Task: estimate the RPBE result for pseudomorphic Cu on Al(111) (remark: the same calculation in r2SCAN+rVV10 missed its lab check on wetting).
Answer: wetting energy per atom for monolayer 1 (relative to unstrained bulk metal, negative if wetting is favorable) 0.07 eV, differential formation energy per atom of monolayer 2 (reference: unstrained bulk metal) 0.12 eV, differential formation energy per atom of monolayer 3 (reference: unstrained bulk metal) 0.14 eV, change in surface energy on adding the first monolayer, relative to the bulk metal 0.15 J/m², per-atom atomization energy of the first adsorbed monolayer, to free atoms and the bare substrate 2.97 eV and energy per atom for the first ML to go subsurface, under the outermost substrate layer -0.23 eV